Simulation summary

With r2SCAN+rVV10, we obtain for Tl2NbBr6 (space group P21/c) a hole band mass in a direction inclined at 4° to [100] of 1.7 m0, a hole effective mass at 4° from the normal to the ab plane of 5.8 m0 and a b-axis hole mass mh,b of 6.1 m0. Calculations on SrCeAsP (space group R3m, No. 160) with r2SCAN+rVV10 yield a mean atomic volume of 27.4 Å^3/atom. With r2SCAN + spin-orbit coupling, we obtain for V₆FeNi (space group Pm3̄, No. 200) a Fe orbital moment for magnetization along the a axis of 0.024 μB. With r2SCAN, we obtain for Tb₂Co₃Si₅ (space group C2/c, No. 15) a Fermi-level density of states of 0.32 per eV per atom. Calculations on C14H10BrNO2 (space group P-1) with r2SCAN+rVV10 yield a N 2p orbital occupancy per atom of 3.2, a mean energy of the filled nitrogen 2p states measured from the valence band edge of -5.88 eV, a Br 4p orbital occupancy per atom of 5.0 and a mean energy of the filled bromine 4p states measured from the valence band edge of -2.73 eV. Calculations on CaPd₄P₂ (space group P4₂/mnm, No. 136) with r2SCAN yield a spectral width of the hyperbolic regime of 0.00 eV and an interband ε2 averaged over 800–2500 nm of 45. With r2SCAN, we obtain for NbFe₂Pt (space group P4/mmm, No. 123) a net magnetic moment μ of 0.72 μB per atom. Calculations on Mn(SO₄)₂ (space group C2/m, No. 12) with r2SCAN+U+rVV10 yield an E(VB) − E(VB−1) in the spin channel of the valence-band maximum of 0.00 eV. Calculations on Na₂Cu₂US₄ (space group C2/m, No. 12) with r2SCAN yield an E_f of -1.22 eV per atom. With r2SCAN+rVV10, we obtain for Ta₂NiSe₆ (space group C2/m, No. 12) a DOS at the Fermi level (SOC included) of 0.18 per eV per atom. Calculations on Zn₅Al₃ (space group R3̄m, No. 166) with r2SCAN yield an elastic constant C11 of 115 GPa, an elastic constant C12 of 55.3 GPa, an elastic constant C13 of 83.8 GPa, an elastic constant C33 of 122 GPa, an elastic constant C44 of 57.5 GPa and an elastic constant C14 of -20.0 GPa. With r2SCAN, we obtain for Sc₂Co₃Ru (space group P6₃/mmc, No. 194) a Sc 3d orbital occupancy per atom of 1.9, a band center ε_3d − EF of occupied Sc states of -2.24 eV, a Co 3d orbital occupancy per atom of 7.8, a band center ε_3d − EF of occupied Co states of -2.65 eV, a Ru 4d orbital occupancy per atom of 7.5 and a band center ε_4d − EF of occupied Ru states of -2.65 eV. With r2SCAN+rVV10 shifted to the HSE06 gap, we obtain for USn₂F₈ (space group C2/m, No. 12) a refractive index n (λ → ∞) of 1.75, a clamped-ion dielectric permittivity ε(∞) of 3.05, a 589 nm refractive index of 1.77, a Δn (long-wavelength limit) of 0.025, a Δn(589 nm) of 0.029 and an Abbe number of 45. With r2SCAN, we obtain for SrAg₂ (space group P6/mmm, No. 191) an Ag 4d orbital occupancy per atom of 9.9 and a band center ε_4d − EF of occupied Ag states of -4.96 eV. Calculations on Y₃Zr₃IrTe₂ (space group P6̄2m, No. 189) with r2SCAN yield a Te 5s orbital occupancy per atom of 1.6, a band center ε_5s − EF of occupied Te states of -12.66 eV, a Te 5p orbital occupancy per atom of 4.4 and a band center ε_5p − EF of occupied Te states of -4.50 eV. Calculations on Na8Ga2O7 (space group P21/c) with r2SCAN shifted to the HSE06 gap yield a RI at 589 nm (vibration direction 7° from a) of 1.67, an index of refraction along b at a wavelength of 589 nm of 1.67 and a refractive index n for 589 nm light polarised almost normal to the a–b plane of 1.68.